Calculations on the band of the O-H stretch of hydrogen-bonded OH bonded to Si (the higher in wavenumber of 2 such; one mode per cell) at the reacting site after the step O-H* + O-Hf(OH)3* → (O)2Hf(OH)2* + H2O (earlier: HfCl4 binds at O-H and loses Cl as HCl, then H2O replaces the grafted group's Cl with OH, releasing HCl (three times)) on amorphous SiO₂ surface model (OH coverage = 4.1 nm⁻²) (cell covering 1.5 square nanometres) with DFT-PBEsol (remark: not checked against measurements; one small patch, and a learned potential made the glass; the product may have lower forms; rough, from few k-points) yield a per-cell infrared absorption intensity summed over x and y in the surface plane of 2500 km/mol.